First-principles data

r2SCAN+U gives SrLa2Mn2O7 in I4/mmm a ΔHf of -3.02 eV atom⁻¹.